amorphous silicon boron oxynitride (B/(Si+B) = 0.39, N/(N+O) = 0.3)
functional: r2SCAN with HSE06's shift
remark: a learned potential made the glass
calculated E_Tauc: 5.41 eV
n at 633 nm: 1.603

amorphous boron aluminum yttrium oxynitride (Al/(B+Al+Y) = 0.35, Y/(B+Al+Y) = 0.06, N/(N+O) = 0.3)
functional: r2SCAN with HSE06's shift
remark: a learned potential made the glass
calculated E_Tauc: 4.99 eV
n at 633 nm: 1.733

amorphous hafnium oxide
functional: r2SCAN with HSE06's shift
remark: a learned potential made the glass
calculated E_Tauc: 5.35 eV
n at 633 nm: 2.107

amorphous hafnium lutetium oxynitride (Lu/(Hf+Lu) = 0.2, N/(N+O) = 0.5)
functional: r2SCAN with HSE06's shift
remark: a learned potential made the glass
calculated E_Tauc: 3.28 eV
n at 633 nm: 2.448

amorphous silicon boron oxynitride (B/(Si+B) = 0.13, N/(N+O) = 0.57)
functional: r2SCAN with HSE06's shift
remark: a learned potential made the glass
calculated E_Tauc: 5.05 eV
n at 633 nm: 1.792

amorphous As50Ge20Te30
functional: r2SCAN with HSE06's shift
remark: a learned potential made the glass; this method failed a lab check: Tauc gap, between like materials
calculated E_Tauc: 0.631 eV

amorphous Ge50Sn15Sb5Te30
functional: r2SCAN with HSE06's shift
remark: a learned potential made the glass; this method failed a lab check: Tauc gap, between like materials
calculated E_Tauc: 0.256 eV

a-Ge0.27Te0.23S0.5
functional: r2SCAN with HSE06's shift
remark: a learned potential made the glass; this method failed a lab check: Tauc gap, between like materials
calculated E_Tauc: 1.32 eV

amorphous aluminum silicon boron oxynitride (Si/(Al+Si+B) = 0.35, B/(Al+Si+B) = 0.26, N/(N+O) = 0.12)
functional: r2SCAN with HSE06's shift
remark: a learned potential made the glass
calculated E_Tauc: 6.22 eV
n at 633 nm: 1.609

a-Si0.75P0.25O2.12
functional: r2SCAN with HSE06's shift
remark: a learned potential made the glass
calculated E_Tauc: 7.96 eV
n at 633 nm: 1.470

a-Ge0.11Sb0.11Te0.12Se0.66
functional: r2SCAN with HSE06's shift
remark: a learned potential made the glass; this method failed a lab check: Tauc gap, between like materials
calculated E_Tauc: 1.22 eV

a-Ge0.15Sb0.51Se0.34
functional: r2SCAN with HSE06's shift
remark: a learned potential made the glass; this method failed a lab check: Tauc gap, between like materials
calculated E_Tauc: 0.319 eV

a-Zn0.62W0.2Ge0.18O1.58
functional: r2SCAN with HSE06's shift
remark: a learned potential made the glass
calculated E_Tauc: 4.14 eV
n at 633 nm: 1.967

amorphous Sb32Ge25Ga13Se30
functional: r2SCAN with HSE06's shift
remark: a learned potential made the glass; this method failed a lab check: Tauc gap, between like materials
calculated E_Tauc: 0.380 eV

a-Bi0.61Te0.39O1.7
functional: r2SCAN with HSE06's shift
remark: a learned potential made the glass
calculated E_Tauc: 3.40 eV
n at 633 nm: 2.319

a-Si0.66Ge0.24Ca0.1O1.9
functional: r2SCAN with HSE06's shift
remark: a learned potential made the glass
calculated E_Tauc: 5.57 eV
n at 633 nm: 1.538

amorphous silicon aluminum calcium oxynitride (Al/(Si+Al+Ca) = 0.17, Ca/(Si+Al+Ca) = 0.14, N/(N+O) = 0.25)
functional: r2SCAN with HSE06's shift
remark: a learned potential made the glass
calculated E_Tauc: 5.86 eV
n at 633 nm: 1.678

a-La0.5Nb0.19Si0.17Bi0.14O1.77
functional: r2SCAN with HSE06's shift
remark: a learned potential made the glass
calculated E_Tauc: 4.14 eV
n at 633 nm: 2.042

a-Si0.51K0.28B0.16Li0.05O1.42
functional: r2SCAN with HSE06's shift
remark: a learned potential made the glass
calculated E_Tauc: 6.19 eV
n at 633 nm: 1.460

a-Ti0.73Bi0.19W0.08O1.99
functional: r2SCAN with HSE06's shift
remark: a learned potential made the glass
calculated E_Tauc: 3.84 eV
n at 633 nm: 2.389

a-Ti0.9Al0.1O1.95
functional: r2SCAN with HSE06's shift
remark: a learned potential made the glass
calculated E_Tauc: 4.07 eV
n at 633 nm: 2.344

a-Si0.07Sb0.32Te0.61
functional: r2SCAN with HSE06's shift
remark: a learned potential made the glass; this method failed a lab check: Tauc gap, between like materials
calculated E_Tauc: 0.794 eV

amorphous Ti50Bi40Ba10 oxide
functional: r2SCAN with HSE06's shift
remark: a learned potential made the glass
calculated E_Tauc: 3.68 eV
n at 633 nm: 2.320

a-Hf0.5Si0.23Lu0.16Al0.11O1.86
functional: r2SCAN with HSE06's shift
remark: a learned potential made the glass
calculated E_Tauc: 5.73 eV
n at 633 nm: 1.881